First-principles data

Within optB86b-vdW, substitutional W on the Se site (site 1 of 3) in hafnium triselenide (space group P2_1/m) (1 in 24) (remark: doubtful: it includes the strain energy of another functional's geometry) is found to have a substitutional energy of 1.61 eV.

Substitutional Au on the Ru site in NiCo2Ru (space group P4/mmm) (25% Au) was studied in DFT-r2SCAN, where its lattice parameter a equals 3.569 Å, its cell parameter along the c axis equals 3.751 Å, its mean dopant–neighbour distance over the 12 closest atoms equals 2.596 Å and its relative change in volume per atom equals 1.955 %.

Within PBEsol+D3(BJ), ordered Cs0.5Rb0.5S (space group Imm2) is found to have an average volume per atom of 35.9 Å³/atom.

A (001)-oriented film of Bi2Pd5Sr (about 12 Å thick (on the ordered crystal's own axes)) was studied in AM05, where its density of states N(E) averaged over approximately EF ± 0.2 eV equals 0.643 states/eV per atom.

ScHfIr2 (space group Immm) was studied in DFT (LDA), where its density of states N(E) averaged over approximately EF ± 0.4 eV equals 0.569 states/eV per atom.

Substitutional Zn on the Ag site in AgAu6 (space group P4/mmm) (1 in 4) was studied in DFT-r2SCAN, where its lattice parameter a equals 4.018 Å, its cell parameter along the c axis equals 8.102 Å, its mean dopant–neighbour distance over the 12 closest atoms equals 2.866 Å and its relative change in volume per atom equals -0.619 %.

Within DFT-r2SCAN, the (110) surface of MgScGa (space group F-43m) (9.0 Å film) is found to have an average nearest-neighbor distance of 2.747 Å, a z_max − z_min of the slab's atomic positions of 6.884 Å and a minimum distance between any two atoms of 2.720 Å.

Within PET-OMat-S (machine-learned potential), a neutral vacancy on the As sublattice (site 1 of 3) in Ga3NAs2 (space group Pmm2) (24-atom cell, from the pure elements) is found to have a formation energy E_f of 1.95 eV.

Within DFT-r2SCAN, a (11-20)-oriented surface of GaBiO3 (space group R-3) (5.2 Å film) is found to have an ionization potential (IP) of 6.65 eV.

Within DFT-r2SCAN, a neutral native Ga interstitial in Ga3CoLa3Ge2 (space group P31m) (27-atom cell) is found to have a density of states N(E) averaged over approximately EF ± 0.4 eV of 0.421 states/eV per atom, a spin polarization ratio near the Fermi energy of -2.17 %, a net spin magnetisation per cell of 2.722 μ_B and a highest spin moment of any atom of 1.105 μ_B.

Within DFT-r2SCAN, SnZnCs2TeSe3 (space group Cm) is found to have an average volume per atom of 34.5 Å³/atom.

Substitutional S on the As site (site 1 of 4) in Al4CdAs4Se (space group R3m) (1 in 16) was studied in vdW-DF-cx (remark: doubtful: it includes the strain energy of another functional's geometry), where its substitutional energy equals -0.01 eV.

Within DFT-PBEsol, Al6AuPd5 (space group P2/m) (remark: without LO-TO splitting) is found to have a highest-frequency Γ mode without LO–TO splitting of 331 cm-1.

CaAs2 (space group Pnma) was studied in DFT-r2SCAN, where its average volume per atom equals 23.1 Å³/atom.

MoWGe2Si2 (space group P4/mmm) was studied in DFT-PBEsol, where its density of states N(E) averaged over approximately EF ± 0.4 eV equals 0.193 states/eV per atom.

Within rVV10, neutral Mo on the W site (site 2 of 2) in MoW2TaS8 (space group Cm) (24-atom cell, from the pure elements) (remark: doubtful: it relaxed to a cell whose proportions differ from the given one's by over 8%) is found to have a formation energy E_f of -0.20 eV.

Within DFT-r2SCAN, substitutional I on the S site in Na2K2SSe (space group P4mm) (1 in 4) (remark: doubtful) is found to have a substitutional energy of 1.67 eV.

A two-dimensional crystal of Bi4Sb2Se4Te5 (space group Cm) (2 layers) was studied in r2SCAN+D3(BJ) (remark: doubtful), where its CBM depth below vacuum equals 4.56 eV.

Neutral Bi on the Ga site in BiGaZn (space group F-43m) (24-atom cell) was studied in DFT-r2SCAN, where its mean radial shift ⟨Δr⟩ of the defect's first neighbours (negative if inward) equals 0.094 Å and its maximum atomic displacement in the host lattice equals 0.094 Å.

A (10-10)-oriented surface of AlYMg (space group P6_3/mmc) (4.4 Å film) was studied in DFT-PBEsol, where its density of states N(E) averaged over approximately EF ± 0.2 eV equals 1.093 states/eV per atom.

In2Cu2Sr2Se5S (space group Cm) was studied in DFT-PBEsol, where its formation energy from the elements equals -0.90 eV per atom.

A neutral vacancy on the In sublattice (next to 1 Bi and 5 Te) in BiIn4Te3 (space group I4/mmm) (32-atom cell) was studied in r2SCAN+SOC, where its density of states N(E) averaged over approximately EF ± 0.4 eV equals 0.332 states/eV per atom.

Zn2Pd8Se (space group P4/mmm) was studied in DFT-r2SCAN, where its density of states N(E) averaged over approximately EF ± 0.4 eV equals 0.629 states/eV per atom.

Within r2SCAN+SOC, a (1 1 0)-oriented surface of In2Ba3As4 (space group C2/m) (12.5 Å film) is found to have an ionization potential (IP) of 3.75 eV.